{"compound": "B1 Be2 Li1", "space_group": "Fm-3m", "method": "DFT (PBE)", "formation energy [eV/atom]": 0.10}
{"compound": "Ba2 F2 Se1", "space_group": "P-3m1", "method": "r2SCAN+rVV10", "formation energy [eV/atom]": -3.46}
{"compound": "Ca1 Se2 Zr1", "space_group": "P6_3/mmc", "method": "HSE06 hybrid DFT", "formation energy [eV/atom]": -1.71}
{"compound": "F3 Fe2 O5 V2", "space_group": "Pm", "method": "r2SCAN+U", "formation energy [eV/atom]": -2.38}
{"compound": "Al1 N1 O3 Sc2", "space_group": "R3m", "method": "r2SCAN meta-GGA", "formation energy [eV/atom]": -3.15}
{"compound": "Y2CoTiO6", "space_group": "P21/c", "method": "r2SCAN+U", "formation energy [eV/atom]": -3.25}
{"compound": "KCaAlF6", "space_group": "P42/mmc", "method": "DFT (PBE)", "formation energy [eV/atom]": -3.52}
{"compound": "rubidium lead trichloride", "space_group": "Pnma", "method": "r2SCAN+rVV10", "formation energy [eV/atom]": -1.80}
{"compound": "F6 K2 Mn1 Na1", "space_group": "I4/mmm", "method": "r2SCAN+U", "formation energy [eV/atom]": -3.02}
{"compound": "Mn3 O9 Sr4", "space_group": "Immm", "method": "r2SCAN+U", "formation energy [eV/atom]": -2.63}
{"compound": "Au2 Hf1", "space_group": "I4/mmm", "method": "r2SCAN meta-GGA", "formation energy [eV/atom]": -0.60}
{"compound": "thallium tetrathiophosphate", "space_group": "P-1", "method": "r2SCAN meta-GGA", "formation energy [eV/atom]": -0.51}
{"compound": "Hf3Ti2Si3", "space_group": "P63/mcm", "method": "r2SCAN meta-GGA", "formation energy [eV/atom]": -0.87}
{"compound": "B3 Y1", "space_group": "Pbam", "method": "DFT (PBE)", "formation energy [eV/atom]": -0.45}
{"compound": "fluorite-type rhodium dihydride", "method": "r2SCAN meta-GGA", "formation energy [eV/atom]": 0.00}
{"compound": "Fe1 Li2 N2", "space_group": "Ibam", "system": "no spin", "method": "r2SCAN+rVV10", "formation energy [eV/atom]": -0.36}